PdMg<sub>7</sub> [R-3m, #166] | r2SCAN | permittivity at 633 nm (ε1) -28 | permittivity at 633 nm (ε2) 19